DFT results

Be3CdZn2Se6 (P3m1); LDA; directional harmonic mean hole mass ⟨1/mh*⟩⁻¹: 0.416 m0
LaLu3S4F4 (Imm2, no. 44); r²SCAN; enthalpy of formation: -3.21 eV per atom
ZrSn2Ga (I4/mmm, no. 139); r2SCAN+D3(BJ)-ATM; average volume per atom: 21.3 Å³/atom
CdZn2STeSe (C2); r²SCAN; lowest optical phonon frequency at Γ (imaginary shown as negative): 49.50 cm⁻¹; average ε∞: 6.678; orientationally averaged refractive index in the long-wavelength limit: 2.584